PBEsol run on MnAl2Ge [P63/mmc] finished: volume per atom = 14 Å³/atom
EAM (force field) run on Pt2Pd2Co5 [C2/m] finished: min. optical phonon freq. at Γ (imag. as negative) = 88.44 cm^-1
LDA run on Al1 O6 Pb2 Ta1 [P4/mmm], same cell size and shape as Pb2FeTaO6 finished: computed direct band gap = 1.335 eV
HSE12s run on Cu1 P2 U1 [I4/mmm] finished: mean density of states in a window of roughly ±0.2 eV centred on E_F = 0.231 states/eV per atom, spin polarization near E_F = 35.51 %, largest single-site spin moment (m_max) = 1.828 μ_B
r²SCAN+D3(BJ) run on 6R-TaS2, (0001) plane strained biaxially by -1.5% finished: mean density of states in a window of roughly ±0.2 eV centred on E_F = 0.533 states/eV per atom, E_strained − E_unstrained = 7.264 meV atom⁻¹, mean biaxial stress (tension positive) = -4.065 GPa
PET-OMat-S (machine-learned potential) run on La9 Ru2 Sn3 [P-3m1] finished: G_H = 20.13 GPa, VRH Young's modulus = 51.28 GPa, C11 = 63.59 GPa, C12 = 25.67 GPa, C13 = 23.56 GPa, C33 = 67.31 GPa
SevenNet-0 (machine-learned potential) run on Mn2 Nb1 Zr1 [P4/mmm] finished: C11 = 276.2 GPa, C12 = 139.2 GPa, C13 = 130.8 GPa, C33 = 250.2 GPa, C44 = -3.84 GPa
HSE06 run on Bi1 Ge1 Sb1 Te4 [Cm], (100) plane strained biaxially by -1.2% finished: computed direct band gap = 0.508 eV; vs measured: unstrained Bi1 Ge1 Sb1 Te4 (trigonal, R-3m): band gap 0.2 eV
AM05 run on Br2 I2 Rb2 Sn1 [I4/mmm], same cell size and shape as Rb2GeBr2I2 finished: electron effective mass = 0.10 m_e
sX-LDA run on Cu2 Ge1 Se4 Zn1 [Aem2] finished: computed E_g = 0.9 eV; vs measured: Cu2 Ge1 Se4 Zn1 (phase not stated): band gap 1.63 eV (direct)
PBEsol run on Cr1 Li2 O4 Rb1 [I-42m], (110)-layered antiferromagnetic order finished: largest single-site spin moment (m_max) = 0.733 μ_B, total energy with respect to the ferromagnetically initialized calculation = 0.97 meV per Cr atom
PBEsol run on Gd2 In1 Zn2 [P4/mbm] finished: volume per atom = 22 Å³/atom
r²SCAN run on As1 Au2 Cs4 Sb1 [Amm2] finished: electron effective mass = 0.47 m_e
LDA run on C6 Cr1 Ge3 Ta2 [P3m1] (remark: doubtful: it includes the strain energy of another functional's geometry) finished: E_form = 0.4 eV atom⁻¹
PBEsol run on Co1 Pd7 Pt1 [Imm2], (001)-layered antiferromagnetic order finished: computed E_g = 0.0 eV
SCAN+rVV10 run on Ca1 Co2 Mg1 Si2 [P-3m1], under an applied pressure of 9 GPa finished: largest single-site spin moment (m_max) = 0.588 μ_B
r²SCAN run on Al1 Au1 Sc1 [P-62c], (10-10) plane strained biaxially by +1.6% finished: volume per atom = 19 Å³/atom
r²SCAN+D3(BJ) run on C14H12O8S4 [P-1], at 4.5 GPa finished: first-shell S bond distance (max.) = 1.749 angstrom, volumetric change = -19.03 %
HLE17 run on BaS [Pm-3m], at 6 GPa (remark: doubtful) finished: hole effective mass (harmonic mean over directions) = 0.542 m_e
r²SCAN run on Ca2AlCrF10 [P-1], at 3 GPa finished: volume per atom = 12 Å³/atom
SevenNet-0 (machine-learned potential) run on Bi1 In1 Se1 Te1 [R3m] (remark: doubtful: it relaxed to a cell whose proportions differ from the given one's by over 8%) finished: G_H = 10.59 GPa, VRH Young's modulus = 28.19 GPa, C11 = 44.90 GPa, C12 = 19.12 GPa, C13 = 22.98 GPa, C33 = 32.32 GPa
optPBE-vdW run on Cu1 Mg4 Pd3 [Cmmm] (remark: doubtful: it includes the strain energy of another functional's geometry) finished: E_form = -0.6 eV atom⁻¹
LDA run on Mo1 Nb1 O8 Ti2 [C222], (001) plane strained biaxially by -4.5% finished: net magnetic moment μ = 0.2 μB/atom
PBEsol run on Al1 Ta1 Ti2 [P4/mmm] finished: C13 = 101.1 GPa, C33 = 188.2 GPa, C44 = 86.60 GPa, Poisson's ratio from the Hill-averaged bulk and shear moduli = 0.319